Calculations on the reaction cyclo[CCCH2CH2CCHCH2CH]* + O* → cyclo[CCCH2CHCCHCH2CH]* + OH* on Ir(111) with harmonic transition-state theory on RPBE//rev-vdW-DF2 (remark: the barrier may be too low, as DFT didn't follow the whole path) yield a log10(k_f/s⁻¹) at 200 °C, per site at unit coverages of -2.3, a log10(k_f/s⁻¹) at 300 °C, per site at unit coverages of 0.4, a log10(k_f/s⁻¹) at 400 °C, per site at unit coverages of 2.3 and a log10 of the backward rate constant in site⁻¹ s⁻¹ at 300 °C and unit coverages of 3.4.
Calculations on TiI3* dissociation into TiI2* and I* on the Si-terminated C49-TiSi2(021) surface (a < c < b) with harmonic transition-state theory on RPBE//rev-vdW-DF2 yield a log₁₀ of the forward rate constant k_f (s⁻¹) at 200 °C of 10.6, a log₁₀ of the forward rate constant k_f (s⁻¹) at 300 °C of 10.9, a log₁₀ of the forward rate constant k_f (s⁻¹) at 400 °C of 11.1 and a log10 of the backward rate constant in site⁻¹ s⁻¹ at 300 °C and unit coverages of 6.0.
With harmonic transition-state theory on optB88-vdW//rev-vdW-DF2, we obtain for the reaction Mo((CH3)3CN)(N(CH3)2)2* → Mo(N(CH3)2)2* + (CH3)3CN* on Si-terminated Mo3Si(110) (remark: the same calculation in rev-vdW-DF2 missed its lab check on barriers) a log₁₀ of the forward rate constant k_f (s⁻¹) at 200 °C of 4.1, a log₁₀ of the forward rate constant k_f (s⁻¹) at 300 °C of 5.6, a log₁₀ of the forward rate constant k_f (s⁻¹) at 400 °C of 6.7 and a log10 of the backward rate constant in site⁻¹ s⁻¹ at 300 °C and unit coverages of -0.2.
With harmonic transition-state theory on r2SCAN+rVV10//rev-vdW-DF2, we obtain for CH2C(O)CHCCH* dissociation into CH2C(O)CHCC* + H* on ScSi(010) (Sc/Si termination, c < a < b setting) (remark: the same calculation in rev-vdW-DF2 missed its lab check on barriers) a log₁₀ of the forward rate constant k_f (s⁻¹) at 200 °C of 3.1, a log₁₀ of the forward rate constant k_f (s⁻¹) at 300 °C of 5.0, a log₁₀ of the forward rate constant k_f (s⁻¹) at 400 °C of 6.3 and a log10 of the backward rate constant in site⁻¹ s⁻¹ at 300 °C and unit coverages of 5.3.
With harmonic transition-state theory on rev-vdW-DF2, we obtain for the ring-opening step cyclo[C(CHC)CHCHCHCH]* -> CHCHC(CHC)CHCH* on the Ni(111) surface (remark: this method missed its lab check on barriers) a log₁₀ of the forward rate constant k_f (s⁻¹) at 200 °C of 3.1, a log₁₀ of the forward rate constant k_f (s⁻¹) at 300 °C of 4.8, a log₁₀ of the forward rate constant k_f (s⁻¹) at 400 °C of 6.0 and a log10(k_−1/s⁻¹), reverse step, T = 300 °C of 10.6.
Calculations on the reaction HiPr-amd* → iPr-amd* + H* on Al/Co-terminated CoAl(110) (HiPr-amd: N,N'-diisopropylacetamidine, iPr-amd: N,N'-diisopropylacetamidinate) with harmonic transition-state theory on r2SCAN+rVV10//rev-vdW-DF2 (remark: the same calculation in rev-vdW-DF2 missed its lab check on barriers; the program warned about an electronic state; the slab's lower magnetic state isn't used) yield a log₁₀ of the forward rate constant k_f (s⁻¹) at 200 °C of 7.2, a log₁₀ of the forward rate constant k_f (s⁻¹) at 300 °C of 8.2 and a log₁₀ of the forward rate constant k_f (s⁻¹) at 400 °C of 9.0.
With harmonic transition-state theory on r2SCAN+rVV10//rev-vdW-DF2, we obtain for the reaction CH3* → CH2* + H* on Mo/N-terminated β-Mo2N(001) (remark: the same calculation in rev-vdW-DF2 missed its lab check on barriers) a log₁₀ of the forward rate constant k_f (s⁻¹) at 200 °C of 6.7, a log₁₀ of the forward rate constant k_f (s⁻¹) at 300 °C of 7.8, a log₁₀ of the forward rate constant k_f (s⁻¹) at 400 °C of 8.6 and a log10 of the backward rate constant in site⁻¹ s⁻¹ at 300 °C and unit coverages of 4.9.
Calculations on RhCl(PF3)2* dissociation to Rh(PF3)2* + Cl* on Cl/Rh(111) with an initial coverage of 2.5 Cl atoms/nm² (A = 1.57 nm²) with harmonic transition-state theory on RPBE//rev-vdW-DF2 (remark: it may split as it lands; may be too fast, as any rise to the separated fragments isn't counted) yield a log₁₀ of the forward rate constant k_f (s⁻¹) at 200 °C of 12.3, a log₁₀ of the forward rate constant k_f (s⁻¹) at 300 °C of 12.4 and a log₁₀ of the forward rate constant k_f (s⁻¹) at 400 °C of 12.4.